First-principles data

a free-standing (100) film of 8 cation layers cut from tetragonal (P42/nmc) Hf0.5Zr0.5O2, indexed on a 3.6 × 3.6 × 5.2 Å cell, Hf and Zr in alternate planes, with 1 × (O replaced by 2 F) on each face per 37 Å² cell | PBEsol on r2SCAN+rVV10 geometries (remark: not checked against measurements; the bare film is only metastable; it may have no barrier to the lower form; only metastable) | reaction energy relative to the bare film per O replaced by 2 F, consuming HF and releasing H2O (negative if favorable) -2.937 eV
slab model of the orthorhombic Pca21 ZrO2 (100) surface (free-standing, 6 cation layers), polar axis c, with 2 H2O taken up on each face per 26 Å² cell | LDA on r2SCAN+rVV10 geometries (remark: the same calculation in r2SCAN+rVV10 missed its lab check; the bare film is only metastable) | binding energy per adsorbed H2O relative to the pristine film (negative for favorable binding) -1.780 eV